Compound	Space group	System	Method	Remark	Lattice thermal conductivity along the a axis within a single 100 nm grain [W/(m·K)]	Lattice thermal conductivity along the b axis within a single 100 nm grain [W/(m·K)]	Grain-interior phonon thermal conductivity parallel to c at 100 nm grain size [W/(m·K)]
orthorhombic Ca3Al2As4	Pnnm	temperature: 300 K	r2SCAN	-	1.8	2.1	5.0
hübnerite (manganese(II) tungstate)	-	temperature: 300 K	r²SCAN+U	-	3.8	2.6	5.8
monoclinic Ba2ZnAsN	P21/m	temperature: 300 K	r²SCAN+rVV10	-	1.4	2.7	1.3
monoclinic copper germanium selenide	Cc	temperature: 300 K	r2SCAN	-	2.2	2.0	2.1
hexagonal NaNbSe2	P63/mmc	temperature: 600 K	r2SCAN	-	4.3	4.3	1.7
orthorhombic VCr2Ga	Ama2	temperature: 300 K	r2SCAN	metallic, and in good metals electrons carry most of the heat; the lattice part leaves out scattering by electrons, so may be too high	14	12	12
monoclinic TiSn(PO4)2	P21/m	temperature: 300 K	r2SCAN	-	2.2	3.0	1.5
rhombohedral RbSmS2	R-3m	temperature: 300 K	r²SCAN+rVV10	-	3.5	3.5	1.8